First-principles data

Crystal, Method, Closest Ta(ads)–N(surf) contact [Å], Shortest bond from adsorbate Ta to surface Ta [Å], Closest F(ads)–Ta(surf) contact [Å], d_max(Ta-F) within the adsorbate [Å]
TaF4 adsorbed on the N-terminated (10-11) surface of ε-TaN, rev-vdW-DF2, 2.12, 2.75, 2.10, 2.13